Crystal; Space group; Case; Theory; Remark; Work function [eV]; expt.
Pd2Te2SeS; -; B substituting for Se in a sheet, 1 in 4; HISS; doubtful; 6.60; -
Ag₄CuIn; Amm2, No. 38; (010) surface, 5.9 Å thick; r2SCAN; doubtful; 4.22; -
Au₆Ag₅Sn; C2/m, No. 12; (010) surface, 13.1 Å thick; r2SCAN; -; 4.48; -
NbGe; P2₁3, No. 198; (001) surface, 7.6 Å thick; PBEsol; -; 4.13; -
ScNb₂O₆; P2₁/c, No. 14; (010) surface, 7.1 Å thick; PBEsol; -; 4.36; -
BaZnAl₃; I4̄m2, No. 119; (100) surface, 11.2 Å thick; PBEsol; -; 3.54; -
AgCu₅; P4/mmm, No. 123; (110) surface, 7.5 Å thick; PBEsol; -; 4.66; -
AgCu3; -; (110) film, about 8 Å thick ({100} on the underlying cubic axes), with Pt for the outermost Ag; HSE03; -; 4.71; -
ordered K₂.₅Li₀.₅Sb; R3̄m, No. 166; (101̄0) surface, 8.6 Å thick; r2SCAN; -; 2.47; -
CaTi₂N₃; Immm, No. 71; (010) surface, 6.2 Å thick; LDA; -; 2.88; -
Zr4CSb2As; -; (11-20) film, about 7 Å thick, with P for the outermost Sb; HSE06; -; 3.75; -
Ca3Mg4; I4/mmm; (101) surface, 11.1 Å film; OFR2; -; 3.26; -
La₆Co₂Pd; P3̄1m, No. 162; (112̄0) surface, 7.0 Å thick; r2SCAN+rVV10; -; 2.76; -
Au₅Ag₂Al; Pbam, No. 55; (100) surface, 11.2 Å thick; MGGAC; -; 4.59; -
V₂GaC; R3m, No. 160; (112̄0) surface, 5.8 Å thick; PBEsol; -; 3.75; -
CaLa2P; R-3m; (11-20) surface, 6.0 Å film; r2SCAN+SOC; -; 2.68; -
ordered W₀.₅Mo₀.₅STe; Pm, No. 6; 2D sheet, 2-layer; LDA; doubtful; 5.98; -
Sn3Sb2As; I4/mmm; (110) surface, 12.0 Å film; PBEsol; -; 4.54; -
Pt₃Sb₂; Ibam, No. 72; (110) surface, 11.1 Å thick; HSE03; -; 4.58; -
Ta₂Nb₉; C2/m, No. 12; (001) surface, 18.6 Å thick; HSEsol; -; 3.91; -
MgMn₂Rh₃; P4/mmm, No. 123; (101) surface, 11.4 Å thick; r2SCAN; -; 3.94; -
Ba₂Pt₂In; C2/c, No. 15; (010) surface, 12.4 Å thick; HSE06; -; 2.63; -
Y₃Au₄Ga₂; C2/m, No. 12; (010) surface, 6.8 Å thick; HSE06; -; 4.12; -
TaNb₂Si₆; C222, No. 21; (001) surface, 13.1 Å thick; r2SCAN; -; 4.07; -
Fe₃Si; P6₃/mmc, No. 194; (0001) surface, 6.1 Å thick; PBEsol; -; 5.05; -
B31 NiSi; -; (001) surface, 13.8 Å thick; LDA; -; 4.70; NiSi (Pnma): work function 4.82 eV
Ru2PtNiAl4; R-3m; (11-20) surface, 10.5 Å film; HSE06; -; 4.91; -
NiPS; P2₁/c, No. 14; (010) surface, 8.2 Å thick; PBEsol; -; 5.27; -
BaCa₂Mg; -; thin (110)-oriented layer, ~12 Å thick, indexed on the ordered crystal's axes; MS0; -; 2.60; -
WTi3O8; Immm; (001) surface, 10.0 Å film; HSE06; -; 4.35; -
Ta2WMn; -; (100) film, about 9 Å thick ({110} on the underlying cubic axes), with Cu for the outermost Mn; r2SCAN; -; 4.66; -
Ni₂SnSb; -; thin (010)-oriented layer, film thickness ~10 Å, plane indexed on the ordered lattice, Ge replacing the outermost Sn atoms; HSE06; doubtful: the k-mesh, or the interpolation on it, may be too coarse; 4.55; -